DFT results

* barium pyrosulfate (BaS2O7) (C2, #5): DD-r2SCANH with spin-orbit coupling calculated energy gap 10.53 eV
* GaSe5SCl3 (Cm, #8): rev-vdW-DF2 average volume per atom 33.1 Å³ per atom
* vacancy-ordered double perovskite Rb2TiI6: an optimally tuned hybrid (PBE-based, with a spin-orbit correction) calculated Eg,dir − Eg,fund (OT hybrid functional) 0.02 eV
* LiMg3Mn2H12 (P-4m2, #115): r2SCAN site magnetic moment (max.) 1.15 Bohr magnetons, magnetization 0.25 T, magnitude of the spin polarisation of the Fermi-level density of states 100 %, ferromagnetic stabilization energy relative to the lowest competing magnetic order 12.3 meV per magnetic atom
* Ta5W4Os9Rh2 (I4/m, #87): PBE calculated density 18.87 g/cc, cohesive energy 8.18 eV atom⁻¹, density of states at the Fermi level 0.59 per eV per atom
* GdLuNi4 (F-43m, #216): r2SCAN site magnetic moment (max.) 7.07 Bohr magnetons, magnetization 0.00 T, magnitude of the spin polarisation of the Fermi-level density of states 0.0 %, ferromagnetic stabilization energy relative to the lowest competing magnetic order -1 meV per magnetic atom
* Cu4TiS4 (Cmc21, #36): PBE average volume per atom 18.4 Å³ per atom
* K2PdRhF6 (P4/m, #83): r2SCAN calculated energy gap 0.00 eV